DFT results

Q: What does r²SCAN give for HfPt2Zn (space group Pmmn, orthorhombic)?
A: The formation energy from the elements is -0.99 eV atom⁻¹.